{"formula": "ZrTiHfS6", "sg": "No. 8", "xc": "r2SCAN+D3(BJ)", "average Hf-site bond length (6 nearest neighbors) [Å]": 2.529}
{"formula": "Tl2HfBr6", "sg": "No. 12", "xc": "HSE06", "average Hf-site bond length (6 nearest neighbors) [Å]": 2.615}
{"formula": "HfGe3O8", "sg": "C2/m", "xc": "r2SCAN", "average Hf-site bond length (6 nearest neighbors) [Å]": 2.056}
{"formula": "GeHfO4", "sg": "No. 14", "xc": "r2SCAN", "average Hf-site bond length (6 nearest neighbors) [Å]": 2.076}
{"formula": "Sr2HfSnO6", "sg": "No. 12", "xc": "r2SCAN", "average Hf-site bond length (6 nearest neighbors) [Å]": 2.071}
{"formula": "SnHf2SiO8", "sg": "C2/m", "xc": "r2SCAN", "average Hf-site bond length (6 nearest neighbors) [Å]": 2.072}